WCu5 in P-62m, no. 189; r²SCAN; density 11.29 g/cm³; mean distance to the nearest neighbour 2.572 Å; lattice constant a 4.467 Å; lattice constant c 4.267 Å; mean distance from the Cu site to its 12 nearest neighbours 2.589 Å